{"compound": "monoclinic TeSeO4", "space_group": "P21", "method": "r2SCAN+rVV10", "formation energy [eV/atom]": -0.9}
{"compound": "trigonal hafnium(II) bromide (HfBr2)", "space_group": "P-3m1", "method": "rev-vdW-DF2", "magnetic moment [μB/atom]": 0.0}
{"compound": "triclinic (HF)3(NF3)", "space_group": "P1", "method": "the Bethe-Salpeter equation for an X-ray absorption spectrum (on r2SCAN's bands)", "cross-section at the first peak of the N K edge by the Bethe-Salpeter equation [Mb]": 24.801}
{"compound": "beta-beryllium dihydroxide", "method": "HSE06", "calculated band gap [eV]": 7.3}
{"compound": "monoclinic rubidium hydroselenide (RbHSe)", "space_group": "P21/m", "method": "r2SCAN", "magnetic moment [μB/atom]": 0.0}
{"compound": "B2 NiAl", "space_group": "Pm-3m", "system": "pair: Al Ni", "method": "PET-OMATPES, in a cluster expansion on structures that the potential relaxed and DFT didn't", "remark": "or higher", "disordering temperature by a learned potential's cluster expansion [K]": 4000, "temperature of full disorder by a learned potential's cluster expansion [K]": 4000}
{"compound": "tetragonal LaPd2SiP", "space_group": "I4mm", "method": "PBEsol", "logarithmic mean energy of the phonons that couple [meV]": 15.4, "London penetration depth without defects [nm]": 51, "coherence length without defects [nm]": 4835, "product of λ and the phonons' mean square energy [meV²]": 153}
{"compound": "tetragonal Pd2OBr2", "space_group": "I41/amd", "method": "HSE06+D3", "volume [Å³/atom]": 20}
{"compound": "triclinic AlGeTe3", "space_group": "P-1", "method": "r2SCAN+D4", "magnetic moment [μB/atom]": 0.0}
{"compound": "Rb2TlLuF6", "space_group": "Fm-3m", "method": "r2SCAN", "volume [Å³/atom]": 21}
{"compound": "monoclinic Na2NbWO5N", "space_group": "Pc", "method": "r2SCAN, of the electrons alone, at long wavelengths", "refractive index": 2.328, "birefringence": 0.050}
{"compound": "monoclinic LiAgSnS3", "space_group": "Cc", "method": "r2SCAN+rVV10", "formation energy [eV/atom]": -0.7}
{"compound": "Li2B3N3Br2", "space_group": "P321", "method": "rev-vdW-DF2", "formation energy [eV/atom]": -1.4}
{"compound": "monoclinic MgAu2O4", "space_group": "P2/m", "method": "r2SCAN", "density [g/cm³]": 7.32, "cohesive energy [eV/atom]": 3.69}
{"compound": "BaPtH6", "space_group": "R-3m", "method": "r2SCAN+rVV10", "density [g/cm³]": 5.93, "energy above competing phases [meV/atom]": 77, "cohesive energy [eV/atom]": 3.27}
{"compound": "tetragonal K2MgH4", "space_group": "I4/mmm", "method": "r2SCAN", "density [g/cm³]": 1.62, "energy above competing phases [meV/atom]": -6}
{"compound": "trigonal Ra2IF3", "space_group": "P-3m1", "method": "r2SCAN", "volume [Å³/atom]": 26}
{"compound": "SrCu2O2", "space_group": "I41/amd", "method": "r2SCAN+rVV10", "calculated least direct gap [eV]": 2.03, "expt.": "band gap 3.2 eV (p-type)"}
{"compound": "cubic HfTi3Os4", "space_group": "Im-3m", "method": "r2SCAN", "phonon-limited resistivity at 300 K along the best direction in r2SCAN [μΩ cm]": 4.76, "ratio of the highest to the lowest resistivity by direction in r2SCAN": 1, "phonon-limited resistivity at 77 K by Ziman's formula in r2SCAN [μΩ cm]": 0.51, "rise of the phonon-limited resistivity with temperature at 300 K in r2SCAN [% per K]": 0.39, "Drude lifetime of the electrons at 300 K in r2SCAN [fs]": 62.8, "plasma energy in r2SCAN [eV]": 4.04}
{"compound": "La2AcIn", "space_group": "P4/mmm", "method": "linear response in PBEsol", "electron-phonon coupling λ": 1.42}
{"compound": "tetragonal zinc tetraphosphide (ZnP4)", "space_group": "P41212", "method": "r2SCAN, averaged at 300 K", "mean hole mass [mₑ]": 1.03}
{"compound": "tetragonal NiRuIr2", "space_group": "I4/mmm", "method": "r2SCAN", "magnetic moment [μB/atom]": 0.0}
{"compound": "cubic sodium hexafluoroarsenate(V) (NaAsF6)", "space_group": "Fm-3m", "method": "r2SCAN", "remark": "without LO-TO splitting", "highest zone-center phonon [cm-1]": 681}
{"compound": "NiAs-type titanium(II) selenide", "method": "r2SCAN", "width of the hyperbolic range of photon energy [eV]": 0.00, "chroma C*": 9, "lightness L*": 70, "redness a*": 2, "yellowness b*": 9, "least plasma energy over polarisations [eV]": 2.04}
{"compound": "orthorhombic KBiSe2", "space_group": "Fdd2", "method": "at 0 K, r2SCAN+rVV10", "largest clamped Pockels coefficient r [pm/V]": 27.39, "largest clamped n³r [pm/V]": 514.3, "clamped n³r over the permittivity along the field in the best direction [pm/V]": 40.00}
{"compound": "trigonal TiGe2O6", "space_group": "P-31m", "method": "derived from r2SCAN and from harmonic phonons (PBEsol)", "harmonic heat capacity per volume at 298 K by PBEsol [MJ/(m³·K)]": 3.11}
{"compound": "hexagonal La3MnBi5", "space_group": "P63/mcm", "method": "r2SCAN+rVV10", "magnetic moment [μB/atom]": 0.4}
{"compound": "tetragonal K4Ag2O", "space_group": "I4/mmm", "method": "HSE06", "calculated least direct gap [eV]": 1.71}
{"compound": "tetragonal In2GaAlP4", "space_group": "I-4", "method": "a fit to the RPA's screening (on r2SCAN's bands)", "inverse range of the screening [Å⁻¹]": 1.21}
{"compound": "tetragonal vanadium monoantimonide (VSb)", "space_group": "I41md", "system": "ISPIN = 1", "method": "r2SCAN", "calculated band gap [eV]": 0.0}
{"compound": "hexagonal calcium hydroxide chloride (Ca(OH)Cl)", "space_group": "P63mc", "method": "r2SCAN+rVV10", "density [g/cm³]": 2.46, "energy above competing phases [meV/atom]": -65, "cohesive energy [eV/atom]": 4.58}
{"compound": "monoclinic Cd7Se6Cl2", "space_group": "Pm", "method": "r2SCAN+rVV10", "remark": "or more", "hole mass in the heaviest direction [mₑ]": 50}